Calculated properties

We ran PBEsol on rescaled r2SCAN geometries on O at a vacancy trap on the Ti sublattice of cubic TiN [Fm-3m] (O coordinated by 3 Ti and 4 N, vacancy formation energy included, O from H2O releasing H2, removed Ti referenced to elemental Ti) (remark: not checked against measurements) and found that its solution energy E_sol excluding zero-point energy is 7.64 eV and its energy of solution corrected for zero-point vibrations using r2SCAN frequencies is 7.45 eV.
When C trapped at a vacancy of Al in CuAl2 [I4/mcm] (C next to 4 Al, including the vacancy's formation, C taken from diamond, removed Al referred to the pure element) is calculated with PBEsol on rescaled r2SCAN geometries (remark: not checked against measurements), the solution energy E_sol excluding zero-point energy is 2.65 eV.